Calculated properties

Q: What does HSE03 give for Li2IrMg (I4/mmm) (remark: doubtful)?
A: The density of states N(E) averaged over approximately EF ± 0.2 eV is 0.336 states/eV per atom and the Fermi velocity averaged over the Fermi surface is 7.191 10⁵ m/s.

Task: estimate the PBEsol+SOC result for ZnY2Si (P4/mmm) (remark: doubtful).
Answer: density of states N(E) averaged over approximately EF ± 0.2 eV 0.468 states/eV per atom

Task: estimate the r2SCAN result for A15 AlV3 ((001) in-plane biaxial strain of +1%).
Answer: density of states N(E) averaged over approximately EF ± 0.2 eV 1.582 states/eV per atom and average in-plane stress (tensile positive) -0.353 GPa

Q: What does r2SCAN give for ZnSn2PbS4 (P2/m)?
A: The density of states N(E) averaged over approximately EF ± 0.2 eV is 0.056 states/eV per atom.

Q: What does PBEsol give for NiCoNb2Si2 (R-3m)?
A: The density of states N(E) averaged over approximately EF ± 0.2 eV is 0.964 states/eV per atom, the G_VRH is 56.68 GPa, the isotropic Young's modulus in the Voigt–Reuss–Hill (VRH) scheme is 153.9 GPa, the elastic stiffness c11 is 257.3 GPa, the elastic stiffness c12 is 137.6 GPa and the elastic stiffness c13 is 145.8 GPa.

Q: What does LDA (VWN) give for Cr2Nb2C3 (C2/m)?
A: The density of states N(E) averaged over approximately EF ± 0.2 eV is 0.535 states/eV per atom.

Task: estimate the WC result for Al5NiPtRu3 (P4mm) (+1.5% shear, axes [001] and [100]).
Answer: density of states N(E) averaged over approximately EF ± 0.2 eV 0.432 states/eV per atom

Q: What does PBEsol give for URhIn (P-62m)?
A: The density of states N(E) averaged over approximately EF ± 0.2 eV is 1.994 states/eV per atom, the electron spin polarization in an energy window around EF is 57.11 % and the largest on-site spin moment is 1.707 μ_B.

Task: estimate the r2SCAN+D3(BJ) result for In3Te4 (R-3m) (+1.6% uniaxial strain along [1-100]).
Answer: density of states N(E) averaged over approximately EF ± 0.2 eV 0.195 states/eV per atom, strain energy per atom 1.477 meV/atom and longitudinal stress in uniaxial tension (+) or compression (−) 0.945 GPa

Task: estimate the HSE12s result for Pd2Nb (Immm) (external pressure of 9 GPa).
Answer: density of states N(E) averaged over approximately EF ± 0.2 eV 0.468 states/eV per atom and Fermi velocity averaged over the Fermi surface 6.956 10⁵ m/s

Q: What does WC give for TaAl2 (P6422)?
A: The density of states N(E) averaged over approximately EF ± 0.2 eV is 0.678 states/eV per atom.

Q: What does PBEsol give for Co5Rh (P-62m)?
A: The density of states N(E) averaged over approximately EF ± 0.2 eV is 1.012 states/eV per atom, the electron spin polarization in an energy window around EF is -33.75 %, the largest on-site spin moment is 1.698 μ_B, the magnetocrystalline anisotropy energy (MAE, easy axis positive) is 0.030 meV/atom, the MAE per unit volume (positive for easy-axis anisotropy) is 0.431 MJ/m³ and the element-resolved orbital moment for the most magnetic element is 0.077 μ_B.